DFT results

| formula | symmetry | case | theory | remark | result |
|---|---|---|---|---|---|
| Si6GeSn5 | Cm | neutral Ge-on-Sn antisite (site 3 of 5), 36-atom cell | r2SCAN+SOC | - | density of states within about 0.4 eV of the Fermi level 0.084 states/eV per atom |
| Rh3Nb2Ta | P4/mmm, no. 123 | Hf(Ta), substitution level 1/4 | MACE-MPA-0 (machine-learned potential) | - | substitution energy -0.27 eV |
| Zn2BeTe3 | - | slab cut parallel to the (100) plane, slab thickness ca. 8 Å, Miller indices {110} in the underlying cubic lattice, Se substitution at the outermost Te positions | DFT-r2SCAN | - | ionization energy 5.66 eV |
| HfZrPt12Ag2 | I4/mmm | - | DFT-PBEsol | - | density of states within about 0.4 eV of the Fermi level 0.787 states/eV per atom; energy of mixing from HfPt6Ag and ZrPt6Ag in the Cmmm structure 0.087 meV/atom |
| Hg2ZnSe3 | P3m1 | (11-20) surface, 8.4 Å film | DFT-HSE06 | - | ionization energy 5.99 eV |
| Ru5VTa2 | Pbam, no. 55 | (100) facet, 10.7 Å thin film | BEEF-vdW | - | work function 4.30 eV |
| CoCu | R-3m | (10-11) surface, 6.4 Å film | DFT-HSE06 | - | work function 4.40 eV |
| Al2InP2As | I-4m2, no. 119 | (100) facet, 6.0 Å thin film | HISS | - | theoretical band gap 1.31 eV |
| scheelite-type barium molybdate | - | Sb(Mo), substitution level 1/8 | DFT-r2SCAN | - | net spin moment of the cell 1 μB; largest spin moment on one atom 0.189 μB |
| ordered Cd0.75Hg0.25S | Amm2, no. 38 | - | Stillinger-Weber (force field) | - | shear modulus (Hill average) 36.85 GPa; Young's modulus (Hill average) 92.48 GPa; Poisson's ratio (Hill average) 0.255; longitudinal speed of sound in a polycrystal 4.492 km/s; transverse speed of sound in a polycrystal 2.577 km/s; elastic Debye temperature 291.8 K |
| MnLaSbO6 | P312, no. 149 | (11-20) facet, 7.7 Å thin film | vdW-DF-cx | - | net magnetic moment 0.33 μB/atom |
| tetragonal AgCsCl2 | - | (001) facet, 9.7 Å thin film | DFT-HSE06 | - | surface energy 0.08 J/m2 |
| Nb3Ta2CN4 | P-6m2, no. 187 | B(N) (next to 3 Nb and 3 Ta), substitution level 1/16 | DFT-r2SCAN | - | lattice constant a 2.980 Å; lattice constant c 14.36 Å; mean distance from the doped site to its 6 nearest neighbours 2.253 Å; change in volume per atom 0.826 % |
| ordered Mg0.2Hg0.8Se | I-4m2, no. 119 | (100) facet, 4.3 Å thin film | DFT-r2SCAN | - | ionization energy 5.67 eV |
| SnIn2Se | I-42d, no. 122 | - | PET-OMat-S+D3(BJ) (machine-learned potential) | without LO-TO splitting | highest zone-center phonon frequency 187 cm-1 |
| InHf4Te8 | R-3m, no. 166 | neutral Va(Hf) (site 2 of 2), 26-atom supercell, referenced to the pure elements | optB86b-vdW | doubtful: it includes the strain energy of another functional's geometry | formation energy 3.70 eV |